{"compound": "NbSnS4", "space_group": "P-6m2", "method": "DFT (LDA)", "formation energy per atom [eV/atom]": -0.78}
{"compound": "Al3NSb2", "space_group": "No. 156", "method": "DFT-r2SCAN", "formation energy per atom [eV/atom]": -0.08}